[HSE06 + transition-state theory with r²SCAN prefactors] hydrogen interstitial (H_i) in a-In-Ga-Mg-O with In:Ga:Mg = 1:1:1, 154-atom supercell, sample 3 (remark: a learned potential made the glass; the activation energy is too high, to judge by measurements on In-Ga-Zn oxides): log10 of the defect's diffusivity in cm²/s (at 100 °C, Fermi level at the conduction band minimum, with trapping at charge -1) = -21.1, log10 of the defect's diffusivity in cm²/s (at 200 °C, Fermi level at the conduction band minimum, with trapping at charge -1) = -16.9, log10 of the defect's diffusivity in cm²/s (at 300 °C, Fermi level at the conduction band minimum, with trapping at charge -1) = -14.1, log10 of the defect's diffusivity in cm²/s (at 400 °C, Fermi level at the conduction band minimum, with trapping at charge -1) = -12.2
[PBEsol] α-cristobalite SiO2(101) slab bearing 4.9 single silanols (≡Si-OH) per square nanometer of surface, band of the umbrella of CH3 bonded to N (6 modes per cell) at the reacting site after the step O-H* + Mo(NMe2)4 → O-Mo(NMe2)3* + HNMe2, cell covering 1.6 square nanometres (remark: not checked against measurements; the product may have lower forms): infrared intensity (per cell, field normal to the surface) = 2.0 km/mol
[HSE06 on r²SCAN+rVV10 geometries] calcium and niobium co-doped o-HfO2 (Pbcn), dopant contents 3.12% Ca and 6.25% Nb of cation sites, 0 GPa, Hf29Nb2CaO64 quasirandom supercell, single configuration (remark: not checked against measurements): theoretical band gap (counting any defect levels) = 5.15 eV
[r²SCAN+rVV10] slab model of the orthorhombic Pca21 ZrO2 (100) surface (free-standing, 6 cation layers), polar axis: c, supercell: 1×2 (51 Å²), surfaces: bare, defects per supercell: 2 Sc_Zr + 1 V_O, dopant position: outermost cation layer (remark: not checked against measurements; the doped film is only metastable): mean effective coordination number of Sc = 4.1, mean bond length of Sc = 1.988 Å, mean Bader charge of Sc = 2.04 e, shortest distance from Sc to Sc = 3.73 Å, shortest distance from Sc to O vacancy = 2.43 Å, mean change in the bond vectors far from the dopants = 0.01 Å
[rev-vdW-DF2 + harmonic transition-state theory] outward diffusion of H at the Al-terminated Al3Ti(110) surface, the most weakly bound atom of an adsorbed layer of 10.0 H atoms/nm² (7 per cell), with the others left on the surface, from its most stable site up to 2.15 Å deep to that on the surface, no tunneling (remark: not checked against measurements): log10 of the rate constant in s⁻¹ (200 °C) = 11.8, log10 of the rate constant in s⁻¹ (300 °C) = 12.0, log10 of the rate constant in s⁻¹ (400 °C) = 12.2
[rev-vdW-DF2 + harmonic transition-state theory] F diffusion in θ-CuAl2 toward the Al-terminated (001) surface, adsorbate density 5.5 F nm⁻² (4/cell), subsurface-to-surface path of the weakest-bound atom between its lowest-energy sites, initial depth up to 2.15 Å, remaining adsorbates on the surface (remark: not checked against measurements; the saddle leads to a state with another adatom moved): log10 of the rate constant in s⁻¹ (200 °C) = 6.6, log10 of the rate constant in s⁻¹ (300 °C) = 7.8, log10 of the rate constant in s⁻¹ (400 °C) = 8.6
[PBEsol ΔSCF on r²SCAN+rVV10 geometries] hydroxylated wurtzite ZnO(0001) (5.6 bridging OH/nm²), C atom (in C5H14NOSn; bonded to 3 H and C; one of 2 alike) of the adsorbed product of the step O-Sn(iPr)(NMe2)2* + H2O → O-Sn(iPr)(NMe2)(OH)* + HNMe2 (earlier: Sn(iPr)(NMe2)3 binds at O-H and loses NMe2 as HNMe2), θ = 0.92 nm⁻² (remark: its lab check passed, but had no case like this; the slab has an unscreened polarization field; the slab's own field lowers the top's lines by roughly 0.2 eV against the substrate's; the product may have lower forms): core-level C 1s binding energy (from the vacuum level of the adsorbate-free surface, calibrated to one measured line) = 288.28 eV
[r²SCAN+rVV10//rev-vdW-DF2] Si/Ti-terminated Ti5Si3(0001) with adsorbed CH2CC (remark: the same calculation in rev-vdW-DF2 missed its lab check; run without spin, with rev-vdW-DF2's change with spin added; the program warned about an electronic state): formation energy (against CH4(g) and H2(g)) = 2.87 eV
[PBEsol on HSE06 geometries] hexagonal La2O3, zirconium-oxygen pair (Zr_La–O_i), charge 0, spin 1/2, about Cs symmetry, nucleus: Zr with 5 O at 2.01 to 2.13 Å, part of the defect, 3.33 Å from the atom with the most spin (remark: this charge is never the stable one): quadrupole coupling eQVzz/h of ⁹¹Zr = 54.5 MHz, net spin on the atom (in its Voronoi cell) = 0.004 electrons
[r2SCAN] a Ge dangling bond (backed by three Ge) near the interface of HfO2 on Ge(001), 0.6 Å into the Ge from interface 1, the upper (001) face of Ge against HfO2, total charge +1, reaction: Ge-H + H on an anion → bare Ge + H2 (remark: one path at one site in one model; an end point may not be fully relaxed; more than one step, with one saddle converged; the path dips below its end; not checked against measurements): reverse barrier = 0.05 eV
[r²SCAN molecular dynamics] hydroxylated monoclinic HfO2(-111), with 2.3 terminal OH and 2.3 bridging OH per nm², then modified (added HCl: 0.8 per nm²), recoil ejection of HfCl from the surface, kick along the outward normal to the group HfCl as a whole, which has 6 Hf-O bonds to the surface and whose Hf lies 2.41 Å below the highest atom, 1.31 nm² cell at 0 K, one trajectory after a recoil of 14.87 eV, the departing fragment being the kicked atoms with any ligands that hung on them, less any that have broken away (remark: may be off, as the trajectory didn't conserve energy well): magnetic moment within the departing fragment's atomic spheres (at 14.8 fs) = 0.00 μB, magnetic moment within the departing fragment's atomic spheres (at 29.8 fs) = 0.00 μB, magnetic moment within the departing fragment's atomic spheres (at 47.8 fs) = 0.00 μB, magnetic moment within the departing fragment's atomic spheres (at 68.8 fs) = 0.00 μB, magnetic moment within the departing fragment's atomic spheres (at 94.3 fs) = 0.00 μB, magnetic moment within the departing fragment's atomic spheres (at 130.3 fs) = 0.00 μB
[G0W0@ωB97X-D3(BJ)//ωB97X-D3(BJ)] gaseous Nb(SiH3)Cl4, name: tetrachloro(silyl)niobium (remark: not checked against measurements): binding energy of occupied level 7 (counted from the highest, with levels of like energy grouped) = 13.6 eV, binding energy of occupied level 8 (counted from the highest, with levels of like energy grouped) = 13.7 eV, binding energy of occupied level 9 (counted from the highest, with levels of like energy grouped) = 13.8 eV, binding energy of occupied level 10 (counted from the highest, with levels of like energy grouped) = 14.2 eV, binding energy of occupied level 11 (counted from the highest, with levels of like energy grouped) = 14.2 eV, binding energy of occupied level 12 (counted from the highest, with levels of like energy grouped) = 18.1 eV
[r2SCAN] near-interfacial V_O in an amorphous La2O3/SiO2 bilayer, both layers amorphous, z = 3.3 Å into a-SiO2 (z = 0 at interface 2), bonding neighbors: 2 Si (remark: one site in one model; a nearby site is lower; a lower state of another sort isn't counted; the same calculation in HSE06 missed its lab check): effective correlation energy U (charge +1) = -0.81 eV
[r2SCAN] interstitial H near the interface of Al2O3 on Ge(001), 7.0 Å into the Ge from interface 2, the lower (001) face of Ge against Al2O3, bonded to 2 Ge at charge +1, bonded to 1 Ge at charge -1 (remark: one site in one model; the same calculation in HSE06 missed its lab check): transition level above valence band of Ge (+1/-1) = 0.15 eV
[transition-state theory on r²SCAN+rVV10] ZrSiO4 glass, one H2O molecule, at one cell's bottleneck, in a ring of 1 Zr, 6 Si and 7 O atoms, centred 1.88 Å from the nearest atom of the undisturbed glass, closest contact H to O 1.92 Å (remark: not checked against measurements; a learned potential made the glass; may hold only below about 10^-7 Pa; for the intact gas, which may also react with the glass; a lower path may be missing; uncertain by an order of magnitude or more; a real film may be far more permeable): log10 of the permeability in mol/(m s Pa) (that cell's, dilute gas, 25 °C) = -25.7
[r²SCAN+rVV10] ZnMgSe2 (No. 115), interstitial silver (Ag_i), chemically ordered alloy: distance from the Ag atom to its nearest neighbour, Se (charge -1) = 2.52 Å
[rev-vdW-DF2] MoO2Cl2 adsorbed on Si-terminated tetragonal MoSi2(112) precovered with 5.6 I per nm², 1.24 nm² cell (remark: this method missed its lab check on clean surfaces; the surface itself rearranges; the layer rearranges into a higher form than its reference, and a lower one may exist; the search may have missed a lower arrangement of the layer): adsorption energy (negative if bound) = -1.68 eV
[r2SCAN] interstitial H near SiO2 on Si-strained Si0.75Ge0.25(110), d = 9.5 Å from interface 2 into Si0.75Ge0.25, q = +1: 2 Si neighbours, q = -1: 1 Si neighbours (remark: one site in one model; the same calculation in HSE06 missed its lab check): transition level above valence band of Si0.75Ge0.25 (+1/-1) = 0.28 eV
[r²SCAN+rVV10//rev-vdW-DF2] the reaction CH3N(CH3)CH2CH2N* → CH3N(CH2)CH2CH2N* + H* on Al-terminated Ni2Al3(10-11) (remark: the same calculation in rev-vdW-DF2 missed its lab check): activation barrier from the adsorbed reactant = 1.38 eV
[PBEsol on r²SCAN+rVV10 geometries] m-ZrO2 (-111) slab in vacuum (P21/c, 6 cation layers), bare, Ce_Zr doping, 1 per 44 Å² cell, dopants in the topmost cation layer (remark: the same calculation in r2SCAN+rVV10 missed its lab check): segregation energy from the film's middle (negative if favorable) = -0.873 eV per Ce
[PBEsol] perovskite SrTiO3 with 1 Pb for Sr in 8 formula units, stress-free (remark: not checked against measurements): energy relative to 0.875 perovskite SrTiO3 + 0.125 perovskite PbTiO3 = 7.2 meV per formula unit
[optB86b-vdW on r²SCAN geometries] TaC (Fm-3m), Cd migration by the vacancy mechanism, on Ta's site, paired with a vacancy of Ta, rich limits set by the pure elements or spontaneous vacancies, ignoring other compounds (remark: the same calculation in r2SCAN missed its lab check; an upper bound; diffusion in real samples may be far faster): activation energy of diffusion with equilibrium vacancies (Ta-rich) = 8.33 eV, activation energy of diffusion with equilibrium vacancies (C-rich) = 7.73 eV
[r²SCAN+rVV10] anatase TiO2(001) surface carrying 4.7 terminal OH groups per nm², band of the O-H stretch of hydrogen-bonded OH bonded to Ti (the lower in wavenumber of 2 such; 2 modes per cell), cell covering 1.3 square nanometres (remark: such values missed their lab check in r2SCAN+rVV10; the real surface's full reconstruction is left out): harmonic wavenumber (intensity-weighted mean) = 2960 cm-1, harmonic wavenumber with D in place of H = 2163 cm-1
[PBEsol on HSE06 geometries] zinc-blende SiGe, interstitial manganese (Mn_i), an ordered alloy, charge +1, spin 2, about C3v symmetry, nucleus: Ge with 4 Si at 2.39 to 2.47 Å and 1 Mn at 2.83 Å, 2.83 Å from the atom with the most spin, mean of 3 alike (remark: the isotropic part lacks core polarization): isotropic ⁷³Ge hyperfine coupling a = -1.95 MHz, axial ⁷³Ge hyperfine coupling b (A∥ = a + 2b) = 0.17 MHz
[r²SCAN+rVV10] uncovered (0001) face of cobalt, Cl atom (in Cl4W; bonded to W, and to 2 Co of the surface; Cl-W 2.43 Å, Cl-surface Co 2.49 to 2.55 Å) of reacted WCl6 (split into Cl4W (on Co) and 2 × Cl (on Co)), θ = 1.19 nm⁻² (remark: other products may be lower): height above the adsorbate-free surface's top heavy atom = 2.2 Å
[r²SCAN+rVV10] β-Si3N4(0001) with 6.0 NH2 and 6.0 NH per nm², band of the N-H stretch of weakly hydrogen-bonded NH bonded to two Si (3 modes per cell) at the reacting site before the step N-H* + HfCl4 → N-HfCl3* + HCl, 1.5 nm² cell (remark: such values missed their lab check in r2SCAN+rVV10): harmonic wavenumber (intensity-weighted mean) = 3394 cm-1, harmonic wavenumber with D in place of H = 2479 cm-1
[r²SCAN+rVV10] clean α-Al2O3(0001) slab, C atom (bonded to H and C, and to Al of the surface) of intact adsorbed C2H2, θ = 0.73 nm⁻²: bond length C-H = 1.08 Å, bond length C-C = 1.32 Å, bond length C-Al (to the surface) = 1.92 Å, height above the adsorbate-free surface's top heavy atom = 2.2 Å
[r²SCAN-D4//ωB97X-D3(BJ)] oxidative addition Ru(tmm)(CO)2(g) + SiHCl3(g) → RuH(SiCl3)(tmm)(CO)2(g), tmm: trimethylenemethane (remark: the same calculation in ωB97M-V missed its lab check on transition metals' reaction enthalpies; a species has a lower, rearranged form; the bond is only partly broken in the product): reaction enthalpy at 298 K = -123.5 kJ/mol
[rev-vdW-DF2] the reaction SiH3N(CH3)2* → SiH2N(CH3)2* + H* on Ni-terminated δ-Ni2Si(100) (axes b < a < c) precovered with 5.7 Cl per nm², 1.05 nm² cell (remark: this method missed its lab check on clean surfaces' barriers; the layer rearranges into a higher form than its reference, and a lower one may exist): energy of the transition state relative to the gas-phase reactant = -1.71 eV, energy of the transition state less that on the clean surface, both relative to the gas = 0.39 eV
[r²SCAN on HSE06 geometries] wurtzite GaN (P63mc), Fe on Ga's site next to Li on Ga's site, charge -1, spin 3, about Cs symmetry, nucleus: Li with 3 N at 1.96 to 2.00 Å, part of the defect, 3.21 Å from the atom with the most spin (remark: a state with opposed spins is lower; not HSE06's ground state): isotropic ⁷Li hyperfine coupling a = -0.44 MHz, axial ⁷Li hyperfine coupling b (A∥ = a + 2b) = -0.64 MHz, quadrupole coupling eQVzz/h of ⁷Li = -0.35 MHz, net spin on the atom (in its Voronoi cell) = 0.031 electrons
[r2SCAN] CdTe (No. 216), copper interstitial at the Te-core 30-degree Shockley partial, dislocation with b = 1/6⟨112⟩ and u = ⟨110⟩ on the (111) slip plane, lowest-energy core found, one defect per 18.5 Å of dislocation: distance from Cu to its nearest atom (at the core, charge +1) = 2.44 Å, Löwdin charge of Cu (at the core, charge +1) = 0.40 e, distance of its best site from the core's centre (charge +1) = 1.7 Å, excess Voronoi volume of its best site in the clean core (charge +1) = -0.2 %
[HSE06] an In vacancy near the interface of Al2O3 on In0.5Ga0.5As(110), 2.6 Å into the In0.5Ga0.5As from interface 2, the lower (110) face of In0.5Ga0.5As against Al2O3, at a site bonded to 4 As (remark: one site in one model; the defect moves or rebonds away from this site; a charge may be bound only by the small cell): net spin moment (charge state -3) = 0.00 μB, shortest distance across the vacancy, As-As (charge state -3) = 3.47 Å